Calculated properties

At the r²SCAN level, Cu2HgS2 in C2, monoclinic (no spin) shows a heat of formation of -0.20 eV per atom.

According to r²SCAN, TiMn4ZnGa2 in I41/amd, tetragonal has an absolute spin polarisation at the Fermi level of 21 %.

At the r²SCAN level, Ca2Co3Zn6Al8 in R-3m, rhombohedral shows an average volume per atom of 15.2 Å^3/atom.

According to r²SCAN, gamma-CuI in F-43m has a calculated electronic band gap of 1.67 eV. In the lab, it shows a band gap of 3.1 eV (γ, direct).

At the HSE06 level, Sr3Lu2O2F8 in C2/m, monoclinic shows a calculated electronic band gap of 6.06 eV.

According to PBE, Li7SnGe in Cmmm, orthorhombic has a net magnetic moment μ of 0.00 Bohr magnetons per atom.

At the HSE06 level, Ag2PS3 in C2/m shows a calculated smallest valence-to-conduction band separation at the same k-point of 2.83 eV.

According to HSEsol, HfBr4 in P2/c, monoclinic has a heat of formation of -1.56 eV per atom. Experimentally, HfBr4 (cubic, Pa-3) has a formation enthalpy of -766.1 kJ/mol (298 K).

At the r²SCAN level, TaV2Si in I-42m, tetragonal shows a calculated electronic band gap of 0.00 eV.

At the r²SCAN level, V2Ni3Ge in P63/mmc, hexagonal shows a heat of formation of -0.28 eV per atom.

According to r²SCAN, Na4Bi2HgO8 in P-1, triclinic has a density ρ of 6.42 g/cc, a signed distance to the hull of all other phases (positive above) of 28 meV atom⁻¹ and an atomization energy per atom of 3.40 eV per atom.

At the r2SCAN+U level, KNaCoO3 in Cmcm, orthorhombic shows a density ρ of 3.42 g/cc.

According to r2SCAN+rVV10, MgIn2Se4 in C2/m, monoclinic has a net magnetic moment μ of 0.00 Bohr magnetons per atom.

At the r2SCAN+rVV10 level, NaH4BO4 in P2, monoclinic shows a heat of formation of -1.61 eV per atom. Experiment gives NaH4BO4 (P-1) a formation enthalpy of -378 kcal/mol, or -1.64 eV/atom (298 K).

According to r²SCAN, SrYRu3Si3 in P4/nmm has a density ρ of 6.23 g/cc, an atomization energy per atom of 5.64 eV per atom and a total density of states (TDOS) at E_F of 0.46 per eV per atom.

At the r²SCAN level, LaRh3Ir2 in P6/mmm, hexagonal (no spin) shows a density ρ of 13.15 g/cc, an atomization energy per atom of 6.01 eV per atom and a total density of states (TDOS) at E_F of 1.42 per eV per atom.

According to r2SCAN+U+rVV10, MnMoBr5 in C2221 has a net magnetic moment μ of 0.00 Bohr magnetons per atom.

According to r²SCAN, NaBa2TcO6 in Fm-3m has a density ρ of 5.77 g/cc, a signed distance to the hull of all other phases (positive above) of -83 meV atom⁻¹ and an atomization energy per atom of 5.20 eV per atom.

At the PBE level, GdCoSi3 in I4mm shows a heat of formation of -0.68 eV per atom.

At the r2SCAN+rVV10 level, YbAgBi in P63mc, hexagonal shows a density ρ of 10.66 g/cc, a signed distance to the hull of all other phases (positive above) of 16 meV atom⁻¹, an atomization energy per atom of 3.26 eV per atom and a total density of states (TDOS) at E_F of 0.18 per eV per atom.

According to r²SCAN, 2H-WSeS has an average volume per atom of 20.3 Å^3/atom.

At the HSE06 level, β-LiAsSe2 shows a heat of formation of -0.61 eV per atom.

According to r²SCAN, Na(NH3)BH4 in Cc, monoclinic has a heat of formation of -0.35 eV per atom.

According to r2SCAN+U, SrNiF5 in P42/mmc, tetragonal has a density ρ of 3.65 g/cc.